- α-cristobalite SiO2(101) slab with 4.9 single Si–OH groups per square nanometer of surface, reaction O-SiHCl2* + OH → O-SiCl2* + H2O (hydrogen abstraction by a radical; following O-H* + SiHCl3 → O-SiHCl2* + HCl; the grafted Si is bonded to one O of the surface), simulation cell of area 1.63 nm²: r²SCAN+rVV10 (remark: the saddle covers only a later part of the step) calculated gap of the thin slab with its surface states (at the transition state) 2.20 eV